First-principles data

crystal & space group & case & method & result \\
\hline
ordered Cd$_{0.8}$Mg$_{0.2}$Se & I$\bar{4}$m2, No. 119 & - & PBEsol+D3(BJ) & lowest optical phonon frequency at Γ (imaginary shown as negative) 31.83 cm⁻¹ \\
ordered Cd$_{0.25}$Hg$_{0.75}$Se & P$\bar{4}$3m, No. 215 & (001) in-plane biaxial strain of -1.5% & DFT (PBEsol) & lowest optical phonon frequency at Γ (imaginary shown as negative) 14.99 cm⁻¹ \\
NaLiC2 & C2 & - & PET-OMAD-S (machine-learned potential) & lowest optical phonon frequency at Γ (imaginary shown as negative) 57.84 cm⁻¹ \\
LiScS$_2$ & R$\bar{3}$m, No. 166 & (0001) in-plane biaxial strain of -2% & PBE+D3(BJ)-ATM & lowest optical phonon frequency at Γ (imaginary shown as negative) 206.9 cm⁻¹ \\
Sr2AsF & P4/mmm & -3% biaxial strain in the (001) plane & SevenNet-l3i5 (machine-learned potential) & lowest optical phonon frequency at Γ (imaginary shown as negative) 30.21 cm⁻¹ \\
ordered PtSi$_{0.25}$Ge$_{0.75}$ & I4mm, No. 107 & - & MACE-MPA-0 (machine-learned potential) & lowest optical phonon frequency at Γ (imaginary shown as negative) 43.57 cm⁻¹ \\
TiCrN2 & Pmm2 & - & SevenNet-l3i5 (machine-learned potential) & lowest optical phonon frequency at Γ (imaginary shown as negative) 165.3 cm⁻¹ \\
TiMoN2 & P-3m1 & at 10 GPa & DFT (PBEsol) & lowest optical phonon frequency at Γ (imaginary shown as negative) 245.6 cm⁻¹ \\
ordered In$_{0.25}$Ga$_{0.25}$Al$_{0.5}$N & Cm, No. 8 & -2.4% [010] uniaxial strain & DFT (PBEsol) & lowest optical phonon frequency at Γ (imaginary shown as negative) 109.7 cm⁻¹; mean high-frequency relative permittivity 5.595; orientationally averaged refractive index in the long-wavelength limit 2.365 \\
PbSi7C8 & P3m1 & at 5 GPa & r2SCAN meta-GGA & lowest optical phonon frequency at Γ (imaginary shown as negative) 62.83 cm⁻¹ \\
CdCl2-type NiCl2 & R-3m & +2% biaxial strain in the (0001) plane & r2SCAN+rVV10 & lowest optical phonon frequency at Γ (imaginary shown as negative) 173.2 cm⁻¹ \\
Ni$_5$Au$_7$AgIn$_3$ & Amm2, No. 38 & - & MACE-MPA-0 (machine-learned potential) & lowest optical phonon frequency at Γ (imaginary shown as negative) 26.73 cm⁻¹ \\
Ba$_2$CuO$_2$Cl & R$\bar{3}$m, No. 166 & (0001) in-plane biaxial strain of +1% & DFT (PBEsol) & lowest optical phonon frequency at Γ (imaginary shown as negative) 45.83 cm⁻¹; mean high-frequency relative permittivity 3.767; orientationally averaged refractive index in the long-wavelength limit 1.941; optical birefringence (extraordinary minus ordinary) -0.092 \\
MnFe2Ni9 & P-3m1 & - & SevenNet-0 (machine-learned potential) & lowest optical phonon frequency at Γ (imaginary shown as negative) 107.8 cm⁻¹ \\
HfSSe & P3m1, No. 156 & under +3% shear between [0001] and [1$\bar{1}$00] & PBE+D3(BJ) & lowest optical phonon frequency at Γ (imaginary shown as negative) 107.2 cm⁻¹ \\
HfCo3 & R-3m & - & PET-OMat-S (machine-learned potential) & lowest optical phonon frequency at Γ (imaginary shown as negative) 70.21 cm⁻¹ \\
Sc2SeTe2 & R3m & - & PBE+D3(BJ) & lowest optical phonon frequency at Γ (imaginary shown as negative) 60.10 cm⁻¹ \\
hcp gold & - & - & optB88-vdW & lowest optical phonon frequency at Γ (imaginary shown as negative) 40.36 cm⁻¹ \\
ordered SnZr$_{0.5}$Hf$_{0.5}$O$_3$ & Pmm2, No. 25 & - & MACE-MPA-0 (machine-learned potential) & lowest optical phonon frequency at Γ (imaginary shown as negative) -93.15 cm⁻¹ \\
PbHgSeTe & Pmm2, No. 25 & - & DFT (PBE) & lowest optical phonon frequency at Γ (imaginary shown as negative) 13.85 cm⁻¹ \\
GeS (germanium monosulfide) & - & two-dimensional structure, biaxially strained in plane by +0.5% & DFT (PBE) & lowest optical phonon frequency at Γ (imaginary shown as negative) 87.17 cm⁻¹ \\
ordered In$_{0.5}$Ga$_{0.5}$Sb & P3m1, No. 156 & (0001) in-plane biaxial strain of -1% & WC & lowest optical phonon frequency at Γ (imaginary shown as negative) 29.74 cm⁻¹ \\
AgGa2 & P4/mmm & - & DFT (PBE) & lowest optical phonon frequency at Γ (imaginary shown as negative) 43.37 cm⁻¹ \\
ordered Mg$_{0.5}$Zn$_{0.5}$O & P3m1, No. 156 & biaxially strained by -3% in the (10$\bar{1}$0) plane, cell otherwise fixed & DFT (PBEsol) & lowest optical phonon frequency at Γ (imaginary shown as negative) 86.55 cm⁻¹; mean high-frequency relative permittivity 4.032; orientationally averaged refractive index in the long-wavelength limit 2.008 \\